ordered Sn$_{0.25}$Si$_{0.25}$Ge$_{0.5}$ (Pm), neutral germanium-on-tin antisite (GeSn) (next to 3 Ge and 1 Sn), 32-atom supercell by HSE06 -> calculated gap between filled and empty levels 0.149 eV
ordered Sn$_{0.0625}$Ge$_{0.5625}$Si$_{0.375}$ (R3m), neutral tin-on-silicon antisite (SnSi) (site 5 of 6), 48-atom supercell by PBEsol -> calculated gap between filled and empty levels 0.112 eV